When the gas-phase dissociative electron attachment e⁻ + GeH3Cl → GeH3 + Cl⁻ is calculated with PBE0-D3(BJ)//ωB97X-D3(BJ) (remark: not checked against measurements), the thermodynamic threshold (T = 0 K) is 0.55 eV.